r2SCAN on HSE06 geometries predicts that a complex of a silicon-on-carbon antisite defect and chlorine replacing carbon in 4H-silicon carbide (4H polytype, charge +2, spin 1/2, on the hexagonal site of C and the quasi-cubic site of C, about Cs symmetry, nucleus: Cl with 4 Si at 2.23 to 2.54 Å, part of the defect, 2.54 Å from the atom with the most spin) has a quadrupolar coupling constant C_Q of chlorine-35 of 9.52 MHz and an atomic spin population (Voronoi partitioning) of 0.019 electrons.